Simulation summary

* CdBr2, 2D slab: LDA E_vac − E_CBM 4.0 eV
* SnSi6Ge7 (C2, #5), +0.5% (100) biaxial strain: PET-OMAD-S (machine-learned potential) V/N 22 Å^3/atom
* K5Mn2FeO6 (I-42d, #122): PBE+U net magnetization 0.4 μB/atom
* La2GeBr2 (R-3m, #166): rev-vdW-DF2 compression modulus 25 GPa